Simulation summary

Crystal; Case; Method; Remark; ¹⁷O NMR quadrupolar coupling parameter C_Q [MHz]; ηQ
amorphous InGaZnO4 (cooled at 270 K/ps); "O atom (bonded to 2 In and 1 Ga; 3.56 Å from the defect) at interstitial H (charge +1; as a hydroxyl; nearest metals Ga at 2.4 Å, Zn at 2.6 Å, Ga at 2.6 Å, In at 2.7 Å and In at 2.7 Å)"; r²SCAN; "such values missed their lab check; a learned potential made the glass"; 4.84; 0.26